Simulation summary

Hf₄FeZn₃ (No. 123), spin polarisation off | HSE06 | theoretical band gap: 0.00 eV
Fe₂Co₂Al (No. 166) | PET-OMat-S (machine-learned potential) | lowest optical phonon at the zone centre (negative if imaginary): 197.6 cm⁻¹
Sc₅C₃N (No. 186) | PBEsol | volume: 15.2 Å³/atom
K₂RuO₂F₄ (No. 12) | MACE-MPA-0 (machine-learned potential) | volume: 16.3 Å³/atom
Li₄TeO₅ (No. 87) | HSE06 | theoretical band gap: 4.51 eV
ordered Zr₀.₅Ti₀.₅SeS (No. 10) | SCAN+rVV10 | theoretical band gap: 0.31 eV
Au₂CdSiTe₄ (No. 121) | HSE12s | mean electron effective mass: 0.05 m_e
Cu₂HgSnS₄ (No. 121), at 8 gigapascals | evGW@r2SCAN | onset of strong absorption (10 per μm): 1.746 eV | reflectance at 589 nm: 30.45 % | refractive index at 589 nm: 3.119 | extinction coefficient at 589 nm: 0.986 | refractive index at 193 nm: 2.153 | extinction coefficient at 193 nm: 1.715